the aqueous equilibrium [Ga(H2O)6]³⁺ + NH2OH ⇌ [Ga(NH2OH)(H2O)5]³⁺ + H2O, ligand, in any protonation state: hydroxylamine; r2SCAN-D4/SMD//B3LYP-D4 with 12 explicit outer waters (remark: the same calculation in ωB97M-V/SMD missed its lab check; the method's mean absolute error on like measurements is 1.9 log units); log10 of the association constant at 25 °C: 3.0